Calculated properties

compound & symmetry & case & theory & remark & highest Γ-point phonon frequency [cm-1] \\
\hline
Hg4CdSe2Te3 & Imm2 & -0.5% biaxial strain in the (010) plane & r2SCAN & without LO-TO splitting & 171 \\